{"formula": "trigonal GaAlP2", "sg": "P3m1", "case": "+0.5% uniaxial strain along [0001]", "xc": "DFT (r2SCAN)", "volume [Å3/atom]": 20}